Calculations on CrIrO4 (P2/c) with r2SCAN+U yield a density of states at the Fermi energy including spin-orbit interaction of 0.40 per eV per atom.
Calculations on monoclinic NiRhSb6 (#12) with r2SCAN+rVV10 yield a density of states at the Fermi energy including spin-orbit interaction of 0.37 per eV per atom.
With DFT-r2SCAN, we obtain for orthorhombic ScCu2Au (#59) a density of states at the Fermi energy including spin-orbit interaction of 0.42 per eV per atom.
With DFT-r2SCAN, we obtain for Sr3Pt2Ga4 (C2/m) a density of states at the Fermi energy including spin-orbit interaction of 0.60 per eV per atom.
With DFT-r2SCAN, we obtain for orthorhombic Cr2FeIrN (#25) a density of states at the Fermi energy including spin-orbit interaction of 0.59 per eV per atom and a SOC-corrected cohesive energy of 4.82 eV atom⁻¹.
With DFT-r2SCAN, we obtain for hexagonal Ti2AuAl3 (#194) a density of states at the Fermi energy including spin-orbit interaction of 0.58 per eV per atom.
Calculations on orthorhombic Ni5PdPt6 (#65) with DFT-r2SCAN yield a density of states at the Fermi energy including spin-orbit interaction of 0.94 per eV per atom.
With DFT-r2SCAN, we obtain for cubic ScTaFe2 (#225) a density of states at the Fermi energy including spin-orbit interaction of 0.37 per eV per atom and a SOC-corrected cohesive energy of 5.18 eV atom⁻¹.
Calculations on tetragonal Mn3FeIr12 (#123) with DFT-r2SCAN yield a density of states at the Fermi energy including spin-orbit interaction of 0.84 per eV per atom and a SOC-corrected cohesive energy of 5.89 eV atom⁻¹.
With r2SCAN+rVV10, we obtain for tetragonal CsIr2Sb2 (#139) a density of states at the Fermi energy including spin-orbit interaction of 0.29 per eV per atom.
Calculations on rhombohedral Cu2Te3 (#166) with r2SCAN+rVV10 yield a density of states at the Fermi energy including spin-orbit interaction of 0.57 per eV per atom.
With DFT-r2SCAN, we obtain for CoPt12Ga3 (P4/mmm) a density of states at the Fermi energy including spin-orbit interaction of 0.70 per eV per atom.
Calculations on monoclinic AgBi2SbTe4 (#10) with r2SCAN+rVV10 yield a density of states at the Fermi energy including spin-orbit interaction of 0.30 per eV per atom.
With r2SCAN+rVV10, we obtain for tetragonal La7Bi2SbN2 (#139) a density of states at the Fermi energy including spin-orbit interaction of 0.80 per eV per atom.
Calculations on trigonal Sr2Ir12Si7 (#147) with DFT-r2SCAN yield a density of states at the Fermi energy including spin-orbit interaction of 0.46 per eV per atom.
With r2SCAN+rVV10, we obtain for monoclinic MnPtSe4 (#10) a density of states at the Fermi energy including spin-orbit interaction of 0.16 per eV per atom.
Calculations on orthorhombic RbIrOsO6 (#74) with DFT-r2SCAN yield a density of states at the Fermi energy including spin-orbit interaction of 0.55 per eV per atom and a SOC-corrected cohesive energy of 4.77 eV atom⁻¹.
Calculations on monoclinic La2NiSnN (#11) with DFT-r2SCAN yield a density of states at the Fermi energy including spin-orbit interaction of 0.34 per eV per atom.
With DFT-r2SCAN, we obtain for tetragonal HfMnRu2 (#123) a density of states at the Fermi energy including spin-orbit interaction of 0.45 per eV per atom and a SOC-corrected cohesive energy of 5.84 eV atom⁻¹.
Calculations on cubic TiTaFeIr (#216) with DFT-r2SCAN yield a density of states at the Fermi energy including spin-orbit interaction of 0.58 per eV per atom and a SOC-corrected cohesive energy of 6.29 eV atom⁻¹.
With r2SCAN+rVV10, we obtain for monoclinic Y4CICl4 (#12) a density of states at the Fermi energy including spin-orbit interaction of 0.40 per eV per atom.
Calculations on monoclinic Sc4SiSb (#15) with DFT-r2SCAN yield a density of states at the Fermi energy including spin-orbit interaction of 0.76 per eV per atom.
With DFT-r2SCAN, we obtain for CaAu2Si2 (I4/mmm) a density of states at the Fermi energy including spin-orbit interaction of 0.26 per eV per atom.
Calculations on rhombohedral BaIr6Ga12 (#166) with DFT-r2SCAN yield a density of states at the Fermi energy including spin-orbit interaction of 0.28 per eV per atom.